With r²SCAN+rVV10, we obtain for the band of the Hf-N stretch of N bonded to two C and Hf (mixed with the rock of CH3 bonded to N; symmetric N-C stretch of CH3 bonded to N; 2 modes per cell) at the reacting site after the step Zr-O-H* + Hf(NMe2)4 → Zr-O-Hf(NMe2)3* + HNMe2 (earlier: ZrCl4 binds at O-H and loses Cl as HCl, then H2O replaces the grafted group's Cl with OH, releasing HCl (three times)) on (101) surface of α-cristobalite SiO<sub>2</sub> with 4.9 Q³ silanols/nm² (computational cell 1.6 nm² in area) (remark: not checked against measurements; the product may have lower forms) an infrared intensity per cell for polarization perpendicular to the surface of 12 km/mol.